Simulation summary

## NiTeSe [P3m1]
r2SCAN+rVV10 results
relaxation strain of the exfoliated layer: -2.6 %
layer-to-layer distance in the crystal: 5.09 Å
closest interlayer contact distance: 3.34 Å

## TaSiTe [P4/nmm]
r2SCAN+rVV10 results
relaxation strain of the exfoliated layer: 0.0 %
layer-to-layer distance in the crystal: 10.18 Å
closest interlayer contact distance: 4.18 Å

## SbTeCl [P3m1]
r2SCAN+rVV10 results
relaxation strain of the exfoliated layer: 0.0 %
layer-to-layer distance in the crystal: 6.27 Å
closest interlayer contact distance: 3.74 Å

## TiNbSe4 [C2/m]
r2SCAN+rVV10 results
relaxation strain of the exfoliated layer: 0.0 %
layer-to-layer distance in the crystal: 6.18 Å
closest interlayer contact distance: 3.59 Å